Simulation summary

| Formula | Space group | Case | Functional | Remark | Result |
|---|---|---|---|---|---|
| clean Ta(110) | - | ordered monolayer of the phosphonic acid C2H7O3P (R-PO(OH)2 → RPO3H* + ½ H2, R = ethyl) | BEEF-vdW on rev-vdW-DF2 geometries | not checked against measurements; a small difference, which magnifies errors | differential reaction energy per molecule from 3.72 to 4.35 molecules/nm² (negative = favorable) -3.7 eV; differential reaction energy per molecule from 4.35 to 5.21 molecules/nm² (negative = favorable) -0.7 eV |
| NiCl₂* dissociation to NiCl* + Cl* on the (100) face of Ni-terminated δ-Ni₂Si, axes chosen so that b < a < c, carrying 9.6 O per nm² | - | 1.05 nm² cell | harmonic transition-state theory on optB88-vdW//rev-vdW-DF2 | the same calculation in rev-vdW-DF2 missed its lab check on clean surfaces' barriers; the layer has a lower arrangement that the search missed; the barrier may be too high, as the path starts above the reactants' lowest state; the surface itself rearranges; the layer rearranges into a higher form than its reference, and a lower one may exist; may include a further rebuilding of the surface; the saddle is mainly another motion than the bond's breaking | log10 of the reactive sticking coefficient at 300 °C, neglecting site blocking by the layer 0.0 |
| CoSi | P213 | free-standing 0.66 nm thick (100) film, 12 atomic layers, both faces Co/Si-terminated and cut 0.87 Å above the next Co/Si layer, with 5.2 Cl atoms/nm² adsorbed in an ordered layer on the top face, 300 K, current along the less conductive in-plane <100> axis | DFT-r2SCAN | not checked against measurements; a lower magnetic state may have been missed; magnetic here, unlike the bulk, perhaps spuriously; functionals differ widely on its moments; very sensitive to the Fermi level | conductance per unit width in the ballistic limit (Fermi energy shifted by -0.2 eV) 1.53 G₀/nm; conductance per unit width in the ballistic limit (Fermi energy shifted by -0.1 eV) 1.17 G₀/nm; conductance per unit width in the ballistic limit (Fermi energy shifted by +0.1 eV) 2.00 G₀/nm; conductance per unit width in the ballistic limit (Fermi energy shifted by +0.2 eV) 2.38 G₀/nm |
| diamond-cubic Ge | Fd-3m | Ga on Ge's site next to interstitial F, at the measured lattice, charge 0 | DFT-r2SCAN | such values missed their lab check; one k-point can split like atoms by about 0.3 eV | initial-state Ge 2p core-level binding energy shift relative to the pristine crystal, averaged over 2 atoms at 4.3 Å from the defect center (higher value of 2 inequivalent site types at that distance) 0.09 eV; initial-state chemical shift of the Ge 2p binding energy with respect to the defect-free host, averaged over 2 atoms located 4.4 Å from the center of the defect -0.08 eV |
| C | Fd-3m | Na on C's site, net spin 1 μB at charge -2 and 0 μB at charge -3 | DD-r2SCAN | an unsure charge correction; other motions may carry the capture; such barriers missed their lab check, and real ones can be far lower | electron capture barrier from Marcus theory (initial charge state -2) 0.36 eV |
| reaction Rh(C2H4)(Cp)* → Rh(Cp)* + C2H4* on Rh(111) | - | - | harmonic transition-state theory on rev-vdW-DF2 | this method missed its lab check on barriers; an adsorbate's ring lies on the surface, and has nearly left its metal | log10 k_f(200 °C) in s⁻¹ 8.6; log10 k_f(300 °C) in s⁻¹ 9.3; log10 k_f(400 °C) in s⁻¹ 9.8 |
| N_O point defect close to the interface of amorphous HfO₂ on amorphous SiO₂ | - | 0.7 Å into the amorphous HfO2 from interface 1, at a site bonded to 1 Hf + 1 Si | TASK | one site in one model; a metastable level in HSE06; the glass itself may hold the carrier; the same calculation in HSE06 missed its lab check | thermodynamic charge-state transition energy (+1/0) measured from the valence band top of amorphous HfO₂ 0.90 eV; thermodynamic charge-state transition energy (0/-1) measured from the valence band top of amorphous HfO₂ 0.89 eV |
| a-SiO₂ with OH:Si = 1:6 (Si₃₆O₇₅H₆ cell) | - | reaction Si-O + HBr → Si-Br + H-O of one molecule with one Si-O bond, at one 1.59 Å bond picked as typical, with the attacked Si bonded to 4 O, and the leaving O to 2 Si at an angle of 172° to the bond | r2SCAN on r2SCAN+rVV10 geometries | the same calculation in r2SCAN+rVV10 missed its lab check on reaction energies; the glass is a bond-switching model; the attacked bond doesn't fully break | energy of reaction from the separated gas molecule and glass, negative when energetically favored 1.63 eV |